DFT results

formula  space group  case  theory  elastic strain energy [meV/atom]  mean in-plane stress σ∥ (positive = tensile) [GPa]
SiO₂  P2₁/c, #14  (001)-plane biaxial strain: -2.4%  non-SCC DFTB (tight binding)  1.503  -0.913
Fe₄HfSi₃  P4/mmm, #123  (001)-plane biaxial strain: -2%  r2SCAN  14.22  -10.16
KLiPdCl₆  P312, #149  -2.4% biaxial (11-20) strain at constant perpendicular cell length  r2SCAN  3.781  -1.009
HfTaGaC  P-3m1, #164  (11-20)-plane biaxial strain: -1%  PET-MAD-S 1.6 (machine-learned potential)  3.318  -3.459